1. PrAu₂In (Fm3̄m, #225): LDA+U (remark: doubtful: the run may have ended in a false, metastable or unconverged electronic or spin state) average Fermi velocity 1.716 10⁵ m/s
2. Ti₃Ga (Pm3̄m, #221): DFT-LDA (remark: doubtful) average Fermi velocity 2.006 10⁵ m/s
3. Zr2RuZn (P4/mmm): TASK (remark: doubtful) average Fermi velocity 3.800 10⁵ m/s
4. B1 americium phosphide: GGA-PBEsol average Fermi velocity 1.640 10⁵ m/s, spin polarisation in the vicinity of the Fermi level 98.68 %, maximum local spin moment 5.738 μ_B
5. Nb2RhCo (P4/mmm): HSE (remark: doubtful) average Fermi velocity 5.106 10⁵ m/s
6. MoAl (Fd3̄m, #227): r2SCAN+D3(BJ)-ATM (remark: doubtful) average Fermi velocity 4.625 10⁵ m/s
7. TiMoAl₂ (Imm2, #44): r2SCAN+D3(BJ)-ATM average Fermi velocity 2.792 10⁵ m/s
8. InAlNSb (P3m1, #156): r2SCAN+D3(BJ) (remark: doubtful) average Fermi velocity 4.491 10⁵ m/s
9. Ca₂AuGa (P4/mmm, #123): mBEEF (remark: doubtful) average Fermi velocity 5.947 10⁵ m/s
10. Cu3Au-type PtCu₃: GGA-PBEsol average Fermi velocity 5.481 10⁵ m/s
11. RhPd₃ (I4/mmm, #139): GGA-PBEsol average Fermi velocity 2.682 10⁵ m/s, spin polarisation in the vicinity of the Fermi level 3.11 %, maximum local spin moment 0.541 μ_B
12. La₂IrAg (R3̄m, #166): HSE average Fermi velocity 4.717 10⁵ m/s
13. Zn₃Al (P4/mmm, #123): r²SCAN (remark: doubtful) average Fermi velocity 12.14 10⁵ m/s
14. Ca₂PtAu (P4/mmm, #123): optB88-vdW average Fermi velocity 6.724 10⁵ m/s
15. YZrCo2 (P4/mmm): GGA-PBEsol (remark: doubtful) average Fermi velocity 3.214 10⁵ m/s
16. YbPb₃ (Pm3̄m, #221): HISS+SOC (remark: doubtful) average Fermi velocity 5.400 10⁵ m/s